Computed values

TeClF3 in P41 / r²SCAN+rVV10 / tellurium 5s occupation number per atom: 1.6 / Te 5s-band center vs. VBM (occupied states): -8.45 eV / tellurium 5p occupation number per atom: 1.6 / Te 5p-band center vs. VBM (occupied states): -4.64 eV / chlorine 3p occupation number per atom: 5.3 / Cl 3p-band center vs. VBM (occupied states): -1.60 eV
SrBa2TeO6 in C2/m, no. 12 / r2SCAN meta-GGA / oxygen 2p occupation number per atom: 5.2 / O 2p-band center vs. VBM (occupied states): -1.63 eV
GaSc3C in Pm-3m, no. 221 / r2SCAN meta-GGA / carbon 2p occupation number per atom: 3.5 / barycentre of the filled part of the C 2p band referenced to the Fermi energy: -2.45 eV
Pd2Pt4Sn in P1 / r2SCAN meta-GGA / tin 5p occupation number per atom: 2.5 / barycentre of the filled part of the Sn 5p band referenced to the Fermi energy: -4.83 eV
La2Ni5Si3 in Ibam / r2SCAN meta-GGA / silicon 3p occupation number per atom: 3.0 / barycentre of the filled part of the Si 3p band referenced to the Fermi energy: -3.34 eV
RuCoSe4 in P2_1/c, no. 14 / r2SCAN meta-GGA / cobalt 3d occupation number per atom: 7.8 / barycentre of the filled part of the Co 3d band referenced to the Fermi energy: -1.87 eV / ruthenium 4d occupation number per atom: 7.2 / barycentre of the filled part of the Ru 4d band referenced to the Fermi energy: -2.49 eV / selenium 4p occupation number per atom: 4.2 / barycentre of the filled part of the Se 4p band referenced to the Fermi energy: -4.57 eV
Zn2Ir2La in P4/mmm, no. 123 / r2SCAN meta-GGA / lanthanum 5d occupation number per atom: 2.2 / barycentre of the filled part of the La 5d band referenced to the Fermi energy: -2.95 eV / lanthanum 4f occupation number per atom: 0.2 / barycentre of the filled part of the La 4f band referenced to the Fermi energy: -2.03 eV / iridium 5d occupation number per atom: 8.3 / barycentre of the filled part of the Ir 5d band referenced to the Fermi energy: -2.54 eV
CrNiAsO6 in P4_2nm, no. 102 / r²SCAN+U / nickel 3d occupation number per atom: 8.1 / barycentre of the filled part of the Ni 3d band referenced to the Fermi energy: -3.37 eV / chromium 3d occupation number per atom: 3.9 / barycentre of the filled part of the Cr 3d band referenced to the Fermi energy: -3.59 eV / arsenic 4s occupation number per atom: 0.6 / barycentre of the filled part of the As 4s band referenced to the Fermi energy: -10.33 eV